low-density a-InGaZnO4 (ρ = 4.75 g/cm³), O atom (bonded to 2 In and 2 Zn; 2.46 Å from the defect) at an O vacancy holding two H (charge 0; as two H on metals; the missing O was bonded to 1 In and 3 Zn; nearest metals Zn at 1.9 Å, In at 2.0 Å, Zn at 2.1 Å, Zn at 2.9 Å and Zn at 3.1 Å)
functional: DFT-r2SCAN
remark: such values missed their lab check; a learned potential made the glass
C_Q(¹⁷O): -2.17 MHz
EFG tensor asymmetry: 0.47